Computed values

MnPtAs (space group P4/nmm)
functional: r²SCAN
theoretical band gap: 0.00 eV

LiScSe₂ (space group #12), gap: HSE06, wavelength: 589, thickness: 500
functional: r2SCAN+D4 with independent particles and HSE06's gap
electronic permittivity by independent particles: 7.39